{"compound": "C_Se in free-standing monolayer 1T-ZrSe2", "method": "HSE", "remark": "such sites, shapes and spins missed their lab check", "total spin magnetisation (q = +2) [μB]": 0.0, "nearest-neighbor C–Se distance in charge state +2 [angstrom]": 2.05, "C Bader charge, charge state +2 [e]": -1.18, "total spin magnetisation (q = +1) [μB]": 1, "nearest-neighbor C–Se distance in charge state +1 [angstrom]": 1.96, "C Bader charge, charge state +1 [e]": -1.24}
{"compound": "CHF3/α-quartz SiO2(0001), geminal silanol density 9.7 nm⁻²", "system": "coverage 0.70 per nm², intact", "method": "r²SCAN+rVV10", "shortest nonbonded F···Si distance between adsorbate F and surface Si [angstrom]": 3.19, "largest change in C-F bond length on adsorption [angstrom]": 0.012, "largest change in C-H bond length on adsorption [angstrom]": -0.001}
{"compound": "a single Co adatom on Ru(0001) under 1.5% of biaxial tension", "method": "r²SCAN+rVV10", "remark": "not checked against measurements", "adatom migration barrier for hopping in the most favorable direction [eV]": 0.235}
{"compound": "F transfer to the surface (SiHF* → SiH* + F*) on the Si-terminated C54-TiSi2(111) slab with a preadsorbed Si adlayer of 17.6 atoms nm⁻²", "system": "1.36 nm² cell", "method": "optB88-vdW//rev-vdW-DF2", "remark": "not checked against measurements; the surface itself rearranges; the layer rearranges into a lower form than its reference; an adsorbed state may be short-lived; the layer has a lower arrangement that the search missed; the search may have missed a lower arrangement of the layer", "reaction energy with each species adsorbed separately [eV]": 0.09}
{"compound": "V2AlC (vanadium aluminum carbide)", "space_group": "P6_3/mmc, No. 194", "system": "glide on (0001) with slip vector 1/3[11-20], between atomic planes 2.16 Å apart", "method": "RPBE on r²SCAN geometries", "remark": "not checked against measurements", "γ_usf, relaxed parallel as well as perpendicular to the slip plane [mJ/m²]": 927}
{"compound": "reaction [Al(HO2)(H2O)5]²⁺ ⇌ [Al(HO2)(OH)(H2O)4]⁺ + H⁺ in aqueous solution", "system": "ligand, in any protonation state: peroxide", "method": "ωB97M-V/SMD//B3LYP-D4 with no outer waters and a literature proton hydration energy", "remark": "this method missed its lab check; the method's mean absolute error on like measurements is 4.1 log units", "acid dissociation exponent at 25 °C": -0.8, "standard Gibbs free energy of reaction at 25 °C [kJ mol⁻¹]": -4.6}
{"compound": "dissociative ionization of gaseous NCl3 into NCl2 + Cl⁺ + 2 e⁻ by electron impact", "method": "CCSD(T)//ωB97X-D3(BJ)", "remark": "not checked against measurements", "E_th (thermochemical, 0 K) [eV]": 14.35}
{"compound": "F⁻ production by DEA to gas-phase GaF2Cl with GaFCl as the neutral fragment", "method": "r²SCAN-D4//ωB97X-D3(BJ)", "remark": "not checked against measurements", "E_th (thermochemical, 0 K) [eV]": 1.79}
{"compound": "gaseous MoCp(CO)2(NO)⁻", "system": "doublet, anion of: dicarbonyl(cyclopentadienyl)(nitrosyl)molybdenum", "method": "ωB97X-D3(BJ)", "Cp–Mo–N bond angle [degrees]": 122}
{"compound": "a single Cu adatom on Cu(100) with Al in a quarter of its top layer", "method": "transition-state theory on r²SCAN+rVV10", "remark": "not checked against measurements; the added element's arrangement is assumed", "k_hop per path along the easiest direction (T = 25 °C) [s⁻¹]": 340, "k_hop per path along the easiest direction (T = 100 °C) [s⁻¹]": 36000, "k_hop per path along the easiest direction (T = 250 °C) [s⁻¹]": 7.1e+06, "k_hop per path along the easiest direction (T = 400 °C) [s⁻¹]": 1.3e+08}
{"compound": "bare monoclinic HfO2(-111)", "system": "ordered monolayer of the carboxylic acid C12H24O3 (R-COOH → RCOO* + H*, R = 11-hydroxyundecyl, H* on a surface anion)", "method": "r²SCAN+rVV10 on rev-vdW-DF2 geometries", "remark": "not checked against measurements; a small difference, which magnifies errors", "grafting energy per additional molecule between grafting densities of 2.29 and 4.58 nm⁻² (negative = favourable) [eV]": -2.9}
{"compound": "β-Si3N4(0001) with 6.0 NH2 and 6.0 NH per nm²", "system": "etch step (*N)2ZrF2 + HF(g) + H2O(g) → (*N)ZrF3 + *NH + H2O(g) (HF breaking the Zr-N back bond, with H2O as the proton's relay; once the site has reacted with 1 HF; Zr in place of the reacting Si atom; the site also has a dative bond to *NH; the site also has a dative bond to *NH2), 1.50 nm² cell", "method": "r²SCAN+rVV10", "calculated electronic gap of the starting thin slab model, counting surface states [eV]": 3.81}
{"compound": "amorphous-phase InGaZnO4", "system": "Ga atom (bonded to 4 O; 3.61 Å from the defect) at an O vacancy (charge 0; the missing O was bonded to 2 In, 1 Ga and 1 Zn; nearest metals In at 1.9 Å, Zn at 2.0 Å, Ga at 2.0 Å, In at 2.1 Å and Zn at 3.3 Å)", "method": "HSE06 on r²SCAN geometries", "remark": "such values missed their lab check; a learned potential made the glass", "gallium-71 quadrupolar coupling C_Q [MHz]": 15.1}
{"compound": "amorphous indium-gallium oxide (1:1 In:Ga)", "system": "Ga atom (bonded to 4 O; 3.38 Å from the defect) at interstitial H (charge +1; as a hydroxyl; nearest metals In at 2.7 Å, In at 2.7 Å, Ga at 2.8 Å, In at 2.8 Å and In at 2.9 Å)", "method": "r²SCAN", "remark": "not checked against measurements; a learned potential made the glass; includes a lasting rearrangement of the glass; without the cell's charged background, about 0.2 eV higher per unit of positive charge; with the core hole its sign may differ", "Ga 1s XPS binding energy shift (initial-state approximation) referenced to the mean of all Ga sites in the defect-free film [eV]": 0.55, "initial-state ΔBE(Ga 1s) vs. the same atom without the defect [eV]": 0.25}
{"compound": "complexation equilibrium [FeCl(H2O)5]²⁺ + Cl⁻ ⇌ [FeCl2(H2O)4]⁺ + H2O in water", "method": "ωB97M-V/SMD//B3LYP-D4 with 12 explicit outer waters", "remark": "this method missed its lab check; the method's mean absolute error on like measurements is 1.8 log units", "log K for binding at 25 °C": -2.7, "standard Gibbs free energy of reaction at 25 °C [kJ mol⁻¹]": 15.6}
{"compound": "gas-phase dissociative ionization e⁻ + ZrCpF → ZrF⁺ + Cp + 2 e⁻", "method": "CCSD(T)//ωB97X-D3(BJ)", "remark": "not checked against measurements", "E_th (thermochemical, 0 K) [eV]": 11.50}
{"compound": "gaseous GaCl2(NSi2H6)⁺", "system": "doublet, cation of: dichloro(disilylamido)gallium", "method": "ωB97X-D3(BJ)", "ZPE [eV]": 1.599}
{"compound": "Ga_Si defect 4.4 Å beneath the Co/Si-terminated (100) surface of CoSi", "method": "r²SCAN+rVV10 on rescaled rev-vdW-DF2 geometries", "remark": "the same calculation in rev-vdW-DF2 missed its lab check on pure metals; the slab may have a lower magnetic state; the clean slab may be magnetic", "substitutional impurity formation energy (μ_Ga set by gaseous GaH3 minus 3/2 H2, μ_Si by bulk solid Si) [eV]": -0.78}
{"compound": "the reaction H2* + I* → HI* + H* on N/Ti-terminated TiN(100)", "method": "harmonic transition-state theory on RPBE//rev-vdW-DF2", "remark": "no saddle, and the path may rise further", "log₁₀(k_1/s⁻¹), forward step, per site with θ = 1 for each adsorbed reactant, T = 200 °C": -6.6, "log₁₀(k_1/s⁻¹), forward step, per site with θ = 1 for each adsorbed reactant, T = 300 °C": -3.3, "log₁₀(k_1/s⁻¹), forward step, per site with θ = 1 for each adsorbed reactant, T = 400 °C": -1.0, "log10 k_b (s⁻¹ per site, unit coverages) at 300 °C": 12.7}
{"compound": "amorphous indium-zinc oxide (1:2 In:Zn)", "system": "O atom (bonded to 4 Zn at 1.90 to 2.00 Å), defect-free, quenched sample 1", "method": "r²SCAN with semicore states", "remark": "such values missed their lab check; a learned potential made the glass", "¹⁷O quadrupolar coupling constant C_Q [MHz]": -1.77}
{"compound": "single Cl-for-Al substitution in the surface plane of IrAl(110) with mixed Al/Ir termination", "system": "Cl relaxes off the site", "method": "RPBE on rescaled rev-vdW-DF2 geometries", "remark": "the same calculation in rev-vdW-DF2 missed its lab check on pure metals", "formation energy of substitutional Cl on the Al site relative to HCl(g) − 1/2 H2(g) and Al(s) [eV]": 2.29, "energy of the impurity at this site relative to the same kind of site 4.4 Å deep (negative means more stable here) [eV]": -5.29}
{"compound": "oxidation of the Si–Si bond in the silicon cluster model SiH(OH)2–SiH3 by aqueous peracetic acid", "system": "3 further explicit waters, etchant at 1 mol/L, multistep oxidation", "method": "r²SCAN-D4/SMD//B3LYP-D4", "remark": "this method missed its lab check; in ωB97M-V/SMD it lies below a neighboring minimum, so is no barrier from that side", "G(TS1) − G(separated reactants) for Si–O bond formation with H transfer at 25 °C [kJ mol⁻¹]": 48.4}
{"compound": "the gas-phase dissociation InH(NMe2)⁺ → InH + NMe2⁺", "method": "ωB97M-V//ωB97X-D3(BJ)", "remark": "not checked against measurements; a ground state's spin is unsure; the ion is taken intact, though it has a lower isomer", "ΔE_diss(0 K) [eV]": 3.41}
{"compound": "surface reaction IrCl(CO)3(ads) + B(ads) → Ir(CO)3(ads) + BCl(ads) on Ir(111)", "method": "harmonic transition-state theory on RPBE//rev-vdW-DF2", "log₁₀(k_1/s⁻¹), forward step, per site with θ = 1 for each adsorbed reactant, T = 200 °C": 6.8, "log₁₀(k_1/s⁻¹), forward step, per site with θ = 1 for each adsorbed reactant, T = 300 °C": 7.8, "log₁₀(k_1/s⁻¹), forward step, per site with θ = 1 for each adsorbed reactant, T = 400 °C": 8.5, "log10 k_b (s⁻¹ per site, unit coverages) at 300 °C": -5.0}
{"compound": "beta-gallium(III) oxide", "system": "N_i, charge +2, spin 1/2, about C1 symmetry, nucleus: Ga with 6 O at 1.91 to 2.17 Å, 3.28 Å from the atom with the most spin", "method": "r²SCAN on HSE06 geometries", "remark": "the isotropic part lacks core polarization; in a test radical the isotropic part was over 25% off the all-electron value", "isotropic hf interaction constant a of ⁶⁹Ga [MHz]": 39.3, "anisotropic part (A∥ − a_iso)/2 of the ⁶⁹Ga hyperfine interaction [MHz]": 3.60}
{"compound": "gaseous CuF(OH)⁺", "system": "cation of: fluoro(hydroxo)copper", "method": "ωB97M-V//ωB97X-D3(BJ)", "remark": "a ground state's spin is unsure", "ground-state 2S + 1 value": 3}
{"compound": "amorphous gallium-zinc oxide (1:1 Ga:Zn)", "system": "Zn atom (bonded to 4 O; 3.46 Å from the defect) at interstitial H (charge -1; as a hydroxyl; nearest metals Ga at 2.4 Å, Zn at 2.4 Å, Zn at 2.7 Å, Zn at 3.1 Å and Zn at 3.2 Å)", "method": "HSE06 on r²SCAN geometries", "remark": "such values missed their lab check; a learned potential made the glass; metals trap two of the electrons, and in HSE06 such forms are almost never as stable as charge +1; includes a lasting rearrangement of the glass", "C_Q(⁶⁷Zn) [MHz]": 28.4}
{"compound": "3C-silicon carbide", "system": "Sn_C, with the pure elements as reservoirs", "method": "rev-vdW-DF2 with HSE06 band edges", "remark": "not converged with the cell's size; not checked against measurements", "defect formation enthalpy with the Fermi energy at midgap [eV]": 8.03, "equilibrium charge state for a mid-gap Fermi level [e]": 0.00}
{"compound": "*CH3CCHC(CH2)O → *CH2CCHC(CH2)O + *H over Mo(110)", "method": "r²SCAN+rVV10//rev-vdW-DF2", "remark": "the same calculation in rev-vdW-DF2 missed its lab check", "activation barrier relative to the adsorbed reactant [eV]": 0.54}
{"compound": "wurtzite zinc oxide", "system": "Cl_i", "method": "DD-RSH-CAM", "remark": "a lower state may be missing; the host's gap may be too wide; this method missed its lab check", "(1+/1-) transition level above the valence band [eV]": 3.04, "(1+/1-) transition level below the conduction band [eV]": 0.91}
{"compound": "reaction Al(N(CH3)2)(hfac)* → Al(N(CH3)2)* + hfac* on Al-terminated θ-CuAl2(001)", "system": "hfac: hexafluoroacetylacetonate", "method": "harmonic transition-state theory on optB88-vdW//rev-vdW-DF2", "remark": "the same calculation in rev-vdW-DF2 missed its lab check on barriers; the barrier may be too low, as DFT didn't follow the whole path; the barrier may be far too high, as the path may not begin at the reactant's lowest pose", "log10 of the forward rate constant in s⁻¹ at 200 °C": 2.8, "log10 of the forward rate constant in s⁻¹ at 300 °C": 4.5, "log10 of the forward rate constant in s⁻¹ at 400 °C": 5.8}
{"compound": "amorphous In-Ga-Zn oxide (In:Ga:Zn = 10:1:1)", "system": "In atom (bonded to 5 O; 2.63 Å from the defect) at interstitial H (charge +1; as a hydroxyl; nearest metals Zn at 2.2 Å, In at 2.5 Å, In at 2.6 Å, In at 2.7 Å and In at 2.9 Å)", "method": "r²SCAN", "remark": "such values missed their lab check, which had only other elements; a learned potential made the glass", "QCC C_Q for In-115 [MHz]": -243, "quadrupole asymmetry parameter η": 0.55}